A zirconium–vacancy defect pair (Zr_Hf–V_O) in hafnium oxide [Pca2_1, no. 29] (charge +1, spin 1/2, on the O site with 3 Hf at a mean 2.10 Å, about C1 symmetry, nucleus: Zr with 6 O at 2.11 to 2.21 Å, part of the defect and with the most spin) was studied in DD-PBE0 on HSE06 geometries (remark: the electron may be partly the host's own; the isotropic part lacks core polarization), where its axial hyperfine parameter b of ⁹¹Zr (defined by A∥ = a + 2b) equals -15.4 MHz. Within rev-vdW-DF2, the band of the O-H stretch of weakly hydrogen-bonded OH bonded to Hf and Si (one mode per cell) at the reacting site after the step O-HfBr3* + H2S → O-HfBr2(SH)* + HBr (earlier: HfBr4 binds at O-H and loses Br as HBr) on Q³ α-cristobalite SiO2(101) surface (4.9 SiOH nm⁻²) (1.6 nm² cell) (remark: the product may have lower forms) is found to have a d_avg of the bonds involved in the stretching mode of 0.987 Å. A C atom (bonded to H, 2 C and Pt, and to Co of the surface; one of 2 alike) of intact adsorbed Pt(MeCp)Me3 on uncovered (0001) face of cobalt (coverage 1.19 per nm²) was studied in RPBE ΔSCF on r²SCAN+rVV10 geometries (remark: its lab check passed, but had no case like this; at best metastable, as a reacted form is lower), where its C 1s BE (vs. EF, one-point calibration to experiment) equals 284.54 eV. An O atom (bonded to 1 In and 2 Ga; 3.33 Å from the defect) at an O vacancy (charge 0; the missing O was bonded to 2 In and 1 Ga; nearest metals In at 1.8 Å, Ga at 1.8 Å, In at 2.5 Å, Ga at 3.6 Å and Ga at 3.6 Å) in non-crystalline In-Ga oxide of metal composition In:Ga = 1:2 was studied in LAK on r²SCAN geometries (remark: such values missed their lab check; a learned potential made the glass), where its NQCC C_Q for ¹⁷O equals 4.71 MHz. Within HSE06, Cd on Ga's site next to Cd on Ga's site in wurtzite GaN [P63mc] (in its lowest form at each charge) (remark: the spin is unsure; not checked against measurements) is found to have a (1+/0) thermodynamic transition level above the valence band edge of 0.10 eV, a pressure coefficient of ε(+1/0) − EV of -4 meV/GPa and a pressure derivative of the (+1/0) level depth below the conduction-band minimum of 43 meV/GPa. An aluminum–boron defect pair (Al_Si–B_C) in 4H-silicon carbide [P6_3mc, no. 186] (4H polytype, charge -1, spin 1/2, on the hexagonal site of Si and the quasi-cubic site of C, about Cs symmetry, nucleus: Si with 3 C at 1.89 to 1.91 Å and 1 B at 1.91 Å, 1.91 Å from the atom with the most spin, mean of 2 alike) was studied in HSE06 (remark: the isotropic part lacks core polarization), where its smallest-magnitude principal value of the ²⁹Si hyperfine tensor equals 14.5 MHz, its ²⁹Si hyperfine parameter A2 (principal values ordered by magnitude) equals 20.4 MHz and its ²⁹Si HF tensor principal value Aii (largest in magnitude) equals 22.6 MHz. K on Ga's site in beta-Ga2O3 [C2/m] (charge +2, spin 2, on the Ga site with 4 O at a mean 1.84 Å, about C1 symmetry, nucleus: Ga with 6 O at 1.87 to 2.10 Å, 5.03 Å from the atom with the most spin) was studied in HSE06 (remark: a lower, rearranged state exists; the ground state is unsure), where its e²qQ/h for ⁶⁹Ga equals -25.0 MHz, its electric field gradient asymmetry parameter equals 0.80, its N↑ − N↓ in the atom's Voronoi cell equals -0.011 electrons, its s-orbital spin population in the atom's PAW sphere equals -0.006 electrons and its net p-electron spin within the atom's projector augmented-wave sphere equals -0.010 electrons. An O atom (bonded to 3 Ga; 3.99 Å from the defect) at interstitial H (charge -1; as H on metal; nearest metals Zn at 1.7 Å, Zn at 1.7 Å, Ga at 2.5 Å, Ga at 3.1 Å and Ga at 3.3 Å) in non-crystalline Ga-Zn oxide of metal composition Ga:Zn = 2:1 was studied in LAK on r²SCAN geometries (remark: such values missed their lab check; a learned potential made the glass; usually not the lowest form at this charge; includes a lasting rearrangement of the glass), where its NQCC C_Q for ¹⁷O equals 4.73 MHz. Within rev-vdW-DF2, the reaction SiH2SiH2* → 2 SiH2* on Ni-terminated δ-Ni2Si(100) (axes b < a < c) precovered with 13.4 Si per nm² (1.05 nm² cell) (remark: the barrier may be too high, as the path starts above the reactants' lowest state; the saddle has no imaginary mode on a rigid slab) is found to have a TS bond distance of the cleaving Si–Si bond of 2.63 Å, a net atomic Bader charges summed over the adsorbate in the transition state of 0.15 e and a ΔZPE‡ (forward) of -0.03 eV. Within harmonic transition-state theory on rev-vdW-DF2, the reaction Ru(Me-amd)2(CO)2* → Ru(Me-amd)(CO)2* + Me-amd* on Ru(0001) precovered with 7.5 O per nm² (1.59 nm² cell, Me-amd: N,N'-dimethylacetamidinate) (remark: this method missed its lab check on clean surfaces' barriers; the barrier may be far too high, as the path may not begin at the reactant's lowest pose; may be too fast, as any rise to the separated fragments isn't counted) is found to have a log10 of the forward rate coefficient in s⁻¹ at 200 °C of -2.9, a log10 of the forward rate coefficient in s⁻¹ at 300 °C of 0.3, a log10 of the forward rate coefficient in s⁻¹ at 400 °C of 2.5 and a log10(reaction probability per collision from the gas) at 300 °C, site blocking by the layer ignored of 0.0. the reaction Si3H8* → SiH3SiH2SiH2* + H* on Si-terminated CoSi2(111) precovered with 2.7 Me-amd per nm² (1.49 nm² cell, Me-amd: N,N'-dimethylacetamidinate) was studied in harmonic transition-state theory on optB88-vdW//rev-vdW-DF2 (remark: the same calculation in rev-vdW-DF2 missed its lab check on clean surfaces' barriers; the layer has a lower arrangement that the search missed), where its log10 of the forward rate coefficient in s⁻¹ at 200 °C equals 3.0, its log10 of the forward rate coefficient in s⁻¹ at 300 °C equals 4.5, its log10 of the forward rate coefficient in s⁻¹ at 400 °C equals 5.5 and its log10(reaction probability per collision from the gas) at 300 °C, site blocking by the layer ignored equals -6.6. the Co2(CO)8/Al(CH3CH(CH2)CH3)3 thermal ALD process for CoAl on Al/Co-terminated CoAl(110) (doses: 10 Pa for 2 s then 100 Pa for 10 s, with 5 s purges) was studied in a mean-field microkinetic model on rev-vdW-DF2 (worse than guessing on published processes) (remark: this model missed its lab check; growth from the precursor alone may be false; the model has no sink for the precursor's carbon, so any that stays limits growth; by-products leave only because the model's crowding weakens their binding; unlimited, CVD-like growth from an endless supply of gas, off the film's composition, with solid C favoured; not yet steady), where its net growth per cycle (GPC) of Al at 300 °C equals 0.00 atoms/nm², its net growth per cycle (GPC) of Co at 300 °C equals 4100 atoms/nm², its net growth per cycle (GPC) of Al at 400 °C equals 0.00 atoms/nm² and its net growth per cycle (GPC) of Co at 400 °C equals 6.7 atoms/nm².